Q: What does RPBE//r²SCAN+rVV10 give for the removal of one surface atom as Ti(g) on S-covered TiN(100) at a coverage of 8.4 S atoms/nm², starting from the clean surface (lateral cell area of 0.71 nm²) (remark: not checked against measurements; a rebuilt layer, which a real surface needn't reach; an upper bound; the slab may be too thin)?
A: The removal energy (at the easiest site found, with any ligands taken from the surface) is 8.18 eV.

Task: estimate the HISS result for B on Si's site next to P on Si's site in α-quartz SiO2 [P3221] (net spin 1 μB at charge -1 and 0 μB at charge -2, in a metastable form at charge -2) (remark: one charge is never the lowest (negative U); the pair isn't bound at some charges; such values missed their lab check).
Answer: emission width at 0 K (hole capture at charge -2) 0.68 eV

Task: estimate the harmonic transition-state theory on RPBE//rev-vdW-DF2 result for the reaction Mo((CH3)3CN)2(N(CH3)2)2* → Mo((CH3)3CN)(N(CH3)2)2* + (CH3)3CN* on Mo(110) precovered with 14.3 Zn per nm² (1.75 nm² cell) (remark: may be too fast, as any rise to the separated fragments isn't counted; the reactant is unbound in this method, so this means little).
Answer: log10 of the forward rate constant in s⁻¹ (200 °C) -15.7, log10 of the forward rate constant in s⁻¹ (300 °C) -11.0 and log10 of the forward rate constant in s⁻¹ (400 °C) -7.6

Q: What does transition-state theory with Eckart tunneling on ωB97M-V//ωB97X-D3(BJ) give for the gas-phase oxidative addition Ir(acac)(cod) + CH₃CH₂I → Ir(C₂H₅)(acac)(cod)I (acac: acetylacetonate, cod: 1,5-cyclooctadiene) (remark: this method missed its lab check on rates; may be far slower at low pressure; backside and radical paths weren't searched)?
A: The log10 of the rate constant in cm³ molecule⁻¹ s⁻¹ (100 °C, high-pressure limit) is -34.2, the log10 of the rate constant in cm³ molecule⁻¹ s⁻¹ (200 °C, high-pressure limit) is -30.3, the log10 of the rate constant in cm³ molecule⁻¹ s⁻¹ (300 °C, high-pressure limit) is -27.7 and the log10 of the rate constant in cm³ molecule⁻¹ s⁻¹ (400 °C, high-pressure limit) is -25.9.